DFT results

otherwise H-covered 4H-SiC(000-1), reaction CH3* + H* → CH2* + H2(g) (elimination from an adsorbed fragment; the group's H leaves with the other site's H) at two neighbouring top atoms (C-CH3 and C-H), 0.98 nm² cell; transition-state theory on rev-vdW-DF2//r2SCAN+rVV10 (remark: not checked against measurements); log10 of the barrier-crossing rate constant (k in s⁻¹) at 1100 °C: 1.5; log10 of the barrier-crossing rate constant (k in s⁻¹) at 1350 °C: 3.7; log10 of the barrier-crossing rate constant (k in s⁻¹) at 1600 °C: 5.3